1. AlSb, +2.25% shear, axes [110] and [001]: DSH calculated lowest direct band-gap energy E_dir 2.209 eV [observed: unstrained AlSb (zincblende, F-43m): smallest direct gap = 2.4 eV]